Calculated properties

ZrTi3Si4 in Pm, No. 6 was studied in optB86b-vdW (remark: doubtful: it includes the strain energy of another functional's geometry), where its formation energy equals -0.80 eV per atom.
Within PET-MAD-S 1.6 (machine-learned potential), In4Al2P5Sb in Cm, No. 8 is found to have a formation energy of -0.38 eV per atom.
MgHg2S2Se in P3m1, No. 156 was studied in DFT-PBE (remark: doubtful), where its formation energy equals -0.52 eV per atom.
Within DFT-PBEsol, Sr3ZrTi2O9 in P4/mmm is found to have a formation energy of -3.25 eV per atom.
InGa2ScN4 in P-42m was studied in SevenNet-0 (machine-learned potential), where its formation energy equals -0.61 eV per atom.
CoCu in P-6m2, No. 187 was studied in DFT-r2SCAN, where its formation energy equals 0.11 eV per atom.
LiCaZn2 in F-43m, No. 216 was studied in RPBE, where its formation energy equals -0.11 eV per atom.
Within DFT (LDA), TaW in R-3m, No. 166 (remark: doubtful: it includes the strain energy of another functional's geometry) is found to have a formation energy of -0.06 eV per atom.
Within DFT-PBEsol, SiGe in P63/mmc is found to have a formation energy of 0.28 eV per atom.
Al2B2N3As in Pmm2, No. 25 was studied in DFT-PBE, where its formation energy equals -0.50 eV per atom.
Within PBE+D3(BJ), GeSe2O6 in P21/c (remark: doubtful: it includes the strain energy of another functional's geometry) is found to have a formation energy of -1.05 eV per atom.
InGaScAlO6 in Cm was studied in DFT-PBEsol (remark: doubtful: it includes the strain energy of another functional's geometry), where its formation energy equals -2.41 eV per atom.